First-principles data

Formula & Symmetry & System & experimental value & Functional & Result \\
\hline
Pd2BaRa7Te2 & P3m1 & - & - & r²SCAN+rVV10 & mass per unit volume 5.77 g cm⁻³; crystal binding energy relative to isolated atoms 3.13 eV atom⁻¹ \\
Pb13Ga2Y5 & I4/m & spin polarisation off & - & r2SCAN & mass per unit volume 9.89 g cm⁻³; crystal binding energy relative to isolated atoms 3.52 eV atom⁻¹; total density of states (TDOS) at E_F 0.569 per eV per atom \\
Li7NbO6 & R3 & - & - & r2SCAN & mass per unit volume 3.08 g cm⁻³; signed distance to the hull of all other phases (positive above) 39 meV atom⁻¹; crystal binding energy relative to isolated atoms 4.79 eV atom⁻¹ \\
Sn6HfS8 & Fm-3m & - & - & r2SCAN & mass per unit volume 5.03 g cm⁻³; signed distance to the hull of all other phases (positive above) 73 meV atom⁻¹; crystal binding energy relative to isolated atoms 3.99 eV atom⁻¹ \\
AlDyB4 & P6/mmm & - & - & r2SCAN & mass per unit volume 6.40 g cm⁻³; signed distance to the hull of all other phases (positive above) 223 meV atom⁻¹; total density of states (TDOS) at E_F 0.21 per eV per atom \\
Mo3V3C5 & Cm & - & - & r2SCAN & mass per unit volume 7.21 g cm⁻³; signed distance to the hull of all other phases (positive above) 73 meV atom⁻¹; crystal binding energy relative to isolated atoms 6.60 eV atom⁻¹; total density of states (TDOS) at E_F 0.46 per eV per atom \\
Ni6CuO12 & Imm2 & - & - & r2SCAN & mass per unit volume 5.35 g cm⁻³; signed distance to the hull of all other phases (positive above) 20 meV atom⁻¹; crystal binding energy relative to isolated atoms 4.38 eV atom⁻¹; total density of states (TDOS) at E_F 0.26 per eV per atom \\
orthorhombic perovskite CaTlCl3 & - & - & CaTlCl3 (phase not stated): density = 3.77 g/cm³ & r²SCAN+rVV10 & mass per unit volume 4.27 g cm⁻³; signed distance to the hull of all other phases (positive above) 8 meV atom⁻¹; crystal binding energy relative to isolated atoms 3.88 eV atom⁻¹ \\
ZnAu4Sr & P-6m2 & - & - & r2SCAN & mass per unit volume 12.48 g cm⁻³; signed distance to the hull of all other phases (positive above) 60 meV atom⁻¹; crystal binding energy relative to isolated atoms 3.29 eV atom⁻¹; total density of states (TDOS) at E_F 0.36 per eV per atom \\
NiAs-type AlAs & P63/mmc & - & AlAs (F-43m): cohesive energy = 3.78 eV per atom (bulk 3D crystal); AlAs (phase not stated): density = 3760 kg/m³ (4 K) & r2SCAN & mass per unit volume 4.68 g cm⁻³; signed distance to the hull of all other phases (positive above) 318 meV atom⁻¹; crystal binding energy relative to isolated atoms 3.54 eV atom⁻¹; total density of states (TDOS) at E_F 0.14 per eV per atom \\
V2TiCrSr4O12 & Cmmm & - & - & r²SCAN+U & mass per unit volume 5.36 g cm⁻³ \\
CdAu6Y2 & I4/mmm & - & - & PBEsol & mass per unit volume 13.90 g cm⁻³; signed distance to the hull of all other phases (positive above) 54 meV atom⁻¹; total density of states (TDOS) at E_F 0.31 per eV per atom \\